Simulation summary

When CaMgNi4H4 (Pmn21) is calculated with r2SCAN, the density is 5.21 g/cm³, the energy above competing phases is 98 meV/atom, the cohesive energy is 3.41 eV/atom and the states at Fermi level is 0.33 per eV per atom. When Mn(NH3)S (P21/m) is calculated with r²SCAN+rVV10, the density is 2.18 g/cm³ and the cohesive energy is 3.67 eV/atom.